Simulation summary

PBEsol predicts that Pt_2/ML-MoSe2 (ML = monolayer) (lowest-energy structure found, unreacted with the surface) (remark: the same calculation in r2SCAN+rVV10 missed its lab check; the program warned about an electronic state; the flat form isn't level) has a per-atom atomization energy of the supported cluster, to free atoms and the bare surface of 3.48 eV.
rev-vdW-DF2 gives Nb_6/ML-WS2 (ML = monolayer) (lowest-energy structure found, unreacted with the surface) (remark: the same calculation in r2SCAN+rVV10 missed its lab check; the program warned about an electronic state) a per-atom atomization energy of the supported cluster, to free atoms and the bare surface of 5.13 eV.
HSE06+D3(BJ)//r2SCAN+rVV10 gives Ni2 supported on trimethylsilylated α-cristobalite SiO2(101) with OSiMe3 and OH surface densities of 2.4 and 2.4 nm⁻², respectively (lowest-energy structure found, unreacted with the surface) (remark: the same calculation in r2SCAN+rVV10 missed its lab check; an atom lies within the surface; rests on an intact structure that is metastable against reacting with the surface) a per-atom atomization energy of the supported cluster, to free atoms and the bare surface of 1.49 eV.
rev-vdW-DF2 predicts that a 5-atom Sn cluster on CH3-terminated Si(111), with one CH3 per top-layer Si atom (lowest-energy structure found, unreacted with the surface) (remark: the same calculation in r2SCAN+rVV10 missed its lab check; the program warned about an electronic state) has a per-atom atomization energy of the supported cluster, to free atoms and the bare surface of 2.56 eV.
PBEsol predicts that a 2-atom Sn cluster on bare WC(0001), ending in W (lowest form found, unreacted with the surface) (remark: the same calculation in r2SCAN+rVV10 missed its lab check; the program warned about an electronic state) has a per-atom atomization energy of the supported cluster, to free atoms and the bare surface of 4.59 eV.
HSE06+D3(BJ)//r2SCAN+rVV10 gives Mg_4 on clean GaN(10-10) (lowest-energy structure found, unreacted with the surface) (remark: the same calculation in r2SCAN+rVV10 missed its lab check) a per-atom atomization energy of the supported cluster, to free atoms and the bare surface of 1.84 eV and an energy cost of dividing into two surface-bound clusters with 2 and 2 atoms of 0.48 eV.
PBEsol predicts that Nb_2 supported on bare W2N(001) with the tetragonal β-Mo2N structure (lowest-energy structure found, unreacted with the surface) (remark: the same calculation in r2SCAN+rVV10 missed its lab check; rests on an intact structure that is metastable against reacting with the surface; the program warned about an electronic state; the surface is metastable, as it has a lower form) has a per-atom atomization energy of the supported cluster, to free atoms and the bare surface of 6.66 eV.
HSE06+D3(BJ)//r2SCAN+rVV10 gives Fe_2 on a bare (110)-oriented rutile TiO2 substrate (lowest-energy structure found, unreacted with the surface) (remark: the same calculation in r2SCAN+rVV10 missed its lab check; depends on the slab's thickness) a per-atom atomization energy of the supported cluster, to free atoms and the bare surface of 2.50 eV.
HSE06+D3(BJ)//r2SCAN+rVV10 predicts that Ni_4 on β-Si3N4(10-10) (4.5 NH2 nm⁻² and 4.5 NH nm⁻²) (lowest-energy structure found, unreacted with the surface) (remark: the same calculation in r2SCAN+rVV10 missed its lab check; an atom lies within the surface) has a per-atom atomization energy of the supported cluster, to free atoms and the bare surface of 2.20 eV.